First-principles data

Q: What does GFN1-xTB (tight binding) give for Pb₄SSe₂Te [Cmmm]?
A: The configurational energy (P2/m ordering taken as zero) is -42.76 meV per atom.

Task: estimate the PET-OMAD-S (machine-learned potential) result for ZrVMo₂N₄ [P2/m] (P2/m-type order, 44% pairs of dissimilar atoms).
Answer: cell volume per atom 10.0 A^3/atom

Q: What does MACE-MPA-0 (machine-learned potential) give for Eu₂ZnH₆ [P3̄m1]?
A: The cell volume per atom is 10.6 A^3/atom.

Q: What does r2SCAN-L give for TiPtS4 [I41md] (remark: doubtful: it includes the strain energy of another functional's geometry)?
A: The enthalpy of formation is -0.71 eV atom⁻¹.

Task: estimate the r²SCAN result for NbZrAl₄ [F4̄3m].
Answer: enthalpy of formation -0.48 eV atom⁻¹

Q: What does r²SCAN give for RhAg₇ [Fm3̄m]?
A: The enthalpy of formation is 0.08 eV atom⁻¹.

Task: estimate the r²SCAN result for HfWZr2C4 [R-3m].
Answer: N(E) within ~0.2 eV of E_F 0.208 states/eV per atom

Task: estimate the GGA-PBEsol result for V₂CrMn [P4/mmm].
Answer: lowest Γ-point phonon frequency excluding acoustic modes (imaginary reported as negative) 219.3 cm⁻¹